## ScCu4Au (space group P63mc, hexagonal)
r²SCAN results
D_calc: 10.00 g/cm^3
energy relative to competing phases: -23 meV atom⁻¹
atomization energy per atom: 4.16 eV atom⁻¹
total density of states (TDOS) at E_F: 0.46 per eV per atom

## Be3Sc2O3(BO3)2 (space group R3)
r²SCAN results
D_calc: 3.20 g/cm^3
energy relative to competing phases: 128 meV atom⁻¹
atomization energy per atom: 6.62 eV atom⁻¹

## CaAuSi (space group P-6m2, hexagonal)
r²SCAN results
D_calc: 6.89 g/cm^3
energy relative to competing phases: 32 meV atom⁻¹
atomization energy per atom: 4.10 eV atom⁻¹
total density of states (TDOS) at E_F: 0.36 per eV per atom

## Mg3Ru5PdSn3 (space group I-4m2, tetragonal)
r²SCAN results
D_calc: 9.20 g/cm^3
energy relative to competing phases: 15 meV atom⁻¹
atomization energy per atom: 4.45 eV atom⁻¹
total density of states (TDOS) at E_F: 0.69 per eV per atom

## PdCrF6 (space group P-1, triclinic)
r²SCAN+U results
D_calc: 4.72 g/cm^3

## VWNi4 (space group Pmmm, orthorhombic)
r²SCAN results
D_calc: 11.16 g/cm^3
atomization energy per atom: 5.33 eV atom⁻¹
total density of states (TDOS) at E_F: 0.659 per eV per atom

## CsCaBi (space group P63/mmc, hexagonal)
r²SCAN results
D_calc: 4.32 g/cm^3
energy relative to competing phases: 222 meV atom⁻¹
atomization energy per atom: 2.38 eV atom⁻¹

## Li2PbOs2O7 (space group I4/mmm, tetragonal)
r²SCAN results
D_calc: 8.80 g/cm^3
energy relative to competing phases: 68 meV atom⁻¹
atomization energy per atom: 4.92 eV atom⁻¹

## Pt3Cd4Ga2 (space group I4/mmm, tetragonal)
r²SCAN results
D_calc: 10.75 g/cm^3
energy relative to competing phases: 51 meV atom⁻¹
atomization energy per atom: 3.43 eV atom⁻¹
total density of states (TDOS) at E_F: 0.38 per eV per atom

## Y2Hf3Os2Ir3 (space group P4/mmm, tetragonal)
PBE results
D_calc: 14.94 g/cm^3
atomization energy per atom: 7.40 eV atom⁻¹
total density of states (TDOS) at E_F: 0.34 per eV per atom

## Si2Br5 (space group P-1, triclinic)
r²SCAN+D4 results
D_calc: 3.13 g/cm^3

## K2VH7 (space group P3m1, trigonal), no spin
r²SCAN results
D_calc: 1.51 g/cm^3
atomization energy per atom: 2.31 eV atom⁻¹

## LaVGe (space group I4/mmm, tetragonal)
r²SCAN results
D_calc: 6.19 g/cm^3
atomization energy per atom: 4.75 eV atom⁻¹
total density of states (TDOS) at E_F: 0.306 per eV per atom

## Li7In3O8 (space group P-3m1, trigonal)
r²SCAN results
D_calc: 4.79 g/cm^3
energy relative to competing phases: 68 meV atom⁻¹
atomization energy per atom: 4.17 eV atom⁻¹

## Ba2GdNiO6 (space group Fm-3m, cubic)
r²SCAN+U results
D_calc: 6.96 g/cm^3
total density of states (TDOS) at E_F: 0.57 per eV per atom

## MgTi2NbN5 (space group Cm, monoclinic)
r²SCAN results
D_calc: 4.59 g/cm^3
energy relative to competing phases: 93 meV atom⁻¹
atomization energy per atom: 5.99 eV atom⁻¹

## Rb3I2 (space group R32, rhombohedral)
rev-vdW-DF2 results
D_calc: 2.83 g/cm^3
energy relative to competing phases: 88 meV atom⁻¹

## NaPaO3 (space group Im-3, cubic)
r²SCAN results
D_calc: 6.77 g/cm^3
energy relative to competing phases: 21 meV atom⁻¹
atomization energy per atom: 6.49 eV atom⁻¹

## K2Mn3S4 (space group P2/c, monoclinic)
r²SCAN results
D_calc: 2.92 g/cm^3
energy relative to competing phases: -49 meV atom⁻¹
atomization energy per atom: 3.88 eV atom⁻¹
experiment: K2Mn3S4 (orthorhombic): density 2.83 g/cm³ (single crystal, X-ray)

## CdSO4 (cadmium sulfate) (space group Cmcm, orthorhombic)
r²SCAN results
D_calc: 4.73 g/cm^3
energy relative to competing phases: 6 meV atom⁻¹
atomization energy per atom: 4.09 eV atom⁻¹
experiment: CdSO4 (orthorhombic, Pmn21): density 4.691 g/cm³

## Sr2BC2N2(CN) (space group P-1)
r²SCAN results
D_calc: 3.17 g/cm^3
atomization energy per atom: 5.67 eV atom⁻¹

## YNiMnO4 (space group P21)
r²SCAN+U+rVV10 results
D_calc: 5.94 g/cm^3
energy relative to competing phases: 55 meV atom⁻¹

## BaSb2O6 (space group P-31m)
r²SCAN results
D_calc: 5.56 g/cm^3
energy relative to competing phases: -155 meV atom⁻¹
atomization energy per atom: 4.76 eV atom⁻¹

## Gd4W4Os11 (space group R-3m)
r²SCAN results
D_calc: 17.74 g/cm^3
energy relative to competing phases: 117 meV atom⁻¹
atomization energy per atom: 7.28 eV atom⁻¹
total density of states (TDOS) at E_F: 0.76 per eV per atom

## Hg2Au3Sc3S8 (space group R-3m, rhombohedral)
r²SCAN+rVV10 results
D_calc: 6.15 g/cm^3
energy relative to competing phases: 110 meV atom⁻¹
atomization energy per atom: 4.15 eV atom⁻¹

## MoP6 (space group P2/m)
PBE results
D_calc: 4.00 g/cm^3
energy relative to competing phases: 212 meV atom⁻¹
atomization energy per atom: 3.93 eV atom⁻¹
total density of states (TDOS) at E_F: 0.40 per eV per atom

## Li3Mg5PbSb3 (space group R3m, rhombohedral)
r²SCAN+rVV10 results
D_calc: 4.00 g/cm^3
energy relative to competing phases: 9 meV atom⁻¹
atomization energy per atom: 2.66 eV atom⁻¹

## Gd2Co7-type La2Ni7
r²SCAN results
D_calc: 8.66 g/cm^3
energy relative to competing phases: -1 meV atom⁻¹
atomization energy per atom: 4.75 eV atom⁻¹
total density of states (TDOS) at E_F: 0.66 per eV per atom
experiment: La2Ni7 (Ce2Ni7 type, P63/mmc): density 8.36 g/cm³ (X-ray density, X-ray powder diffraction)

## LuAuTe2 (space group Pna21)
r²SCAN+rVV10 results
D_calc: 9.11 g/cm^3
energy relative to competing phases: 37 meV atom⁻¹
atomization energy per atom: 4.30 eV atom⁻¹

## half-Heusler HfCoSb (space group F-43m, cubic)
PBE results
D_calc: 10.66 g/cm^3
energy relative to competing phases: -254 meV atom⁻¹
atomization energy per atom: 5.39 eV atom⁻¹

## MnFe(BO3)(CO3) (space group P2/c)
r²SCAN results
D_calc: 4.04 g/cm^3
energy relative to competing phases: 18 meV atom⁻¹
atomization energy per atom: 5.79 eV atom⁻¹

## V3RuOs2Be2 (space group C2)
r²SCAN results
D_calc: 11.09 g/cm^3
atomization energy per atom: 5.86 eV atom⁻¹
total density of states (TDOS) at E_F: 0.43 per eV per atom